Computed values

ferroelectric orthorhombic (Pca2_1) Hf₀.₅Zr₀.₅O₂(111) sandwiched between short-circuited Pt(111) electrodes, 6 cation planes thick, ordered alloy, fcc Pt strained to fit the film, abrupt single-domain model, polarization counted from cubic fluorite, with Al in place of all the outermost cations and 1/2 O removed for each outermost cation at its top interface, at the bottom electrode by TASK on r2SCAN+rVV10 geometries (remark: the same calculation in r2SCAN+rVV10 missed its lab check; an electrode reconstructed; includes any change in the interface's bonding) -> change in the electron barrier on polarization switching (pointing away from the electrode minus toward it) 0.14 eV
polar Pca2_1 Hf₀.₅Zr₀.₅O₂(001) slab between the Ti faces of two TiN(111) electrodes shorted together, 8 cation planes thick, ordered alloy, rock-salt TiN strained to fit the film, single domain, polarization counted from cubic fluorite, with Si in place of all the outermost cations at its top interface, at the bottom electrode by TASK on r2SCAN+rVV10 geometries (remark: the same calculation in r2SCAN+rVV10 missed its lab check; an interface reacted; includes any change in the interface's bonding) -> change in the electron barrier on polarization switching (pointing away from the electrode minus toward it) 0.58 eV
slab of Pca2_1 Hf₀.₅Zr₀.₅O₂(001) in contact on both sides with the Si face of short-circuited CoSi₂(001) electrodes, abrupt-interface monodomain model, ordered alloy, film thickness of 8 cation sheets, CoSi₂ in the fluorite structure epitaxially strained to the film, P vs. cubic fluorite by LDA on r2SCAN+rVV10 geometries (remark: the same calculation in r2SCAN+rVV10 missed its lab check; the electrode is strained by up to 5.1%; includes any change in the interface's bonding) -> change in the electron barrier on polarization switching (pointing away from the electrode minus toward it) 0.00 eV
a shorted capacitor of wurtzite Al0.67Sc0.33N (0001) between Pt(111) electrodes, 8 cation planes thick, ordered alloy with zigzag chains of the rarer cation, fcc Pt strained to fit the film, abrupt single-domain model, with Nb in place of the metal of the electrode's first plane at its top interface, at the top electrode by PBEsol with a finer k-mesh on r2SCAN+rVV10 geometries (remark: the same calculation in r2SCAN+rVV10 missed its lab check; an electrode reconstructed; includes any change in the interface's bonding) -> change in the electron barrier on polarization switching (pointing away from the electrode minus toward it) -0.77 eV
polar Pca2_1 HfO₂(001) slab between the Ti faces of two TiN(111) electrodes shorted together, 8 cation planes thick, rock-salt TiN strained to fit the film, abrupt single-domain model, polarization counted from cubic fluorite, with 1/2 O added and 1/2 H added for each outermost cation at its top interface, at the top electrode by r2SCAN+rVV10 (remark: this method missed its lab check; includes any change in the interface's bonding) -> change in the electron barrier on polarization switching (pointing away from the electrode minus toward it) -0.03 eV, effective screening length -0.002 Å
shorted metal-ferroelectric-metal structure of Pca2_1 Hf₀.₅Zr₀.₅O₂(001) with W(110) as top and bottom electrodes, monodomain layer 8 cation planes thick, ordered cation sublattice, +2% strain along both in-plane axes, abrupt junctions, bcc W strained to be commensurate with the layer, P taken as the difference from cubic fluorite by LDA on r2SCAN+rVV10 geometries (remark: the same calculation in r2SCAN+rVV10 missed its lab check; includes any change in the interface's bonding) -> change in the electron barrier on polarization switching (pointing away from the electrode minus toward it) -0.59 eV
shorted metal-ferroelectric-metal structure of Pca2_1 Hf₀.₅Zr₀.₅O₂(001) with Ru(0001) as top and bottom electrodes, hcp ruthenium strained onto a cation-ordered film of 8 cation planes, sharp-interface monodomain model, polarization relative to the cubic CaF₂-type structure by PBEsol with a finer k-mesh on r2SCAN+rVV10 geometries (remark: the same calculation in r2SCAN+rVV10 missed its lab check; the electrode is strained by up to 5.9%; includes any change in the interface's bonding) -> change in the electron barrier on polarization switching (pointing away from the electrode minus toward it) -0.45 eV
Mo(110)/w-Al₀.₆₇Sc₀.₃₃N(0001)/Mo(110) capacitor in short circuit, 8 cation planes thick, ordered alloy with zigzag chains of the rarer cation, bcc Mo strained to fit the film, abrupt single-domain model, with Sc in place of all the outermost cations at its top interface, at the top electrode by RPBE on r2SCAN+rVV10 geometries (remark: the same calculation in r2SCAN+rVV10 missed its lab check; carriers spilled into the film in r2SCAN+rVV10, so barriers and fields reflect a pinned band edge, not the interface; includes any change in the interface's bonding) -> change in the electron barrier on polarization switching (pointing away from the electrode minus toward it) -2.46 eV
a shorted capacitor of polar (Pca21) ZrO2 (001) between Ti-ended TiN(111) electrodes, 8 cation planes thick, rock-salt TiN strained to fit the film, abrupt single-domain model, polarization counted from cubic fluorite, with 1/2 F added for each outermost cation at its top interface, at the bottom electrode by LDA on r2SCAN+rVV10 geometries (remark: the same calculation in r2SCAN+rVV10 missed its lab check; a band edge is near the Fermi level in r2SCAN+rVV10, so carriers may spill into the film; electrons in the film probably pin an interface's barrier; includes any change in the interface's bonding) -> change in the electron barrier on polarization switching (pointing away from the electrode minus toward it) 0.45 eV
a shorted capacitor of polar (Pca21) Hf0.5Zr0.5O2 (111) between Re(0001) electrodes, 6 cation planes thick, ordered alloy, hcp Re strained to fit the film, abrupt single-domain model, polarization counted from cubic fluorite by LDA on r2SCAN+rVV10 geometries (remark: the same calculation in r2SCAN+rVV10 missed its lab check; includes any change in the interface's bonding) -> change in the electron barrier on polarization switching (pointing away from the electrode minus toward it) -0.14 eV
shorted metal-ferroelectric-metal structure of Pca2_1 ZrO₂(001) with W(110) as top and bottom electrodes, 8 cation planes thick, bcc W strained to fit the film, abrupt single-domain model, polarization counted from cubic fluorite, with 1 O removed for each outermost cation at its top interface, at the top electrode by PBEsol with a finer k-mesh on r2SCAN+rVV10 geometries (remark: the same calculation in r2SCAN+rVV10 missed its lab check; includes any change in the interface's bonding) -> change in the electron barrier on polarization switching (pointing away from the electrode minus toward it) 0.67 eV
polar Pca2_1 Hf₀.₅Zr₀.₅O₂(001) slab between the Ta faces of two TaN(111) electrodes shorted together, 8 cation planes thick, ordered alloy, rock-salt TaN strained to fit the film, abrupt single-domain model, polarization counted from cubic fluorite, with 1/2 F added for each outermost cation at its top interface, at the bottom electrode by LDA on r2SCAN+rVV10 geometries (remark: the same calculation in r2SCAN+rVV10 missed its lab check; an electrode reconstructed; includes any change in the interface's bonding) -> change in the electron barrier on polarization switching (pointing away from the electrode minus toward it) -0.72 eV
a shorted capacitor of polar (Pca21) Hf0.5Zr0.5O2 (111) between Rh(111) electrodes, 6 cation planes thick, ordered alloy, fcc Rh strained to fit the film, abrupt single-domain model, polarization counted from cubic fluorite, with 1 O added for each outermost cation at its top interface, at the bottom electrode by spin-polarized r2SCAN+rVV10 on geometries relaxed without spin (remark: the same calculation in r2SCAN+rVV10 missed its lab check; includes any change in the interface's bonding) -> change in the electron barrier on polarization switching (pointing away from the electrode minus toward it) 0.01 eV
ferroelectric orthorhombic (Pca2_1) HfO₂(001) sandwiched between RhAl(110) electrodes under short-circuit conditions, MFM stack with abrupt interfaces, single-domain FE of 8 cation layers, CsCl-type RhAl strained to the FE lattice, P counted from nonpolar cubic fluorite by LDA on r2SCAN+rVV10 geometries (remark: the same calculation in r2SCAN+rVV10 missed its lab check; includes any change in the interface's bonding) -> change in the electron barrier on polarization switching (pointing away from the electrode minus toward it) -0.60 eV
a shorted capacitor of polar (Pca21) HfO2 (001) between Pd(111) electrodes, 8 cation planes thick, fcc Pd strained to fit the film, abrupt single-domain model, polarization counted from cubic fluorite by LDA on r2SCAN+rVV10 geometries (remark: the same calculation in r2SCAN+rVV10 missed its lab check; the electrode is strained by up to 5.3%; an electrode reconstructed; includes any change in the interface's bonding) -> change in the electron barrier on polarization switching (pointing away from the electrode minus toward it) -0.70 eV
shorted metal-ferroelectric-metal structure of Pca2_1 ZrO₂(111) with Co(0001) as top and bottom electrodes, single-domain film of 6 cation planes, atomically sharp contacts to hcp cobalt strained to match it, polarization with respect to the cubic fluorite phase by LDA on r2SCAN+rVV10 geometries (remark: the same calculation in r2SCAN+rVV10 missed its lab check; an electrode reconstructed; includes any change in the interface's bonding) -> change in the electron barrier on polarization switching (pointing away from the electrode minus toward it) -0.02 eV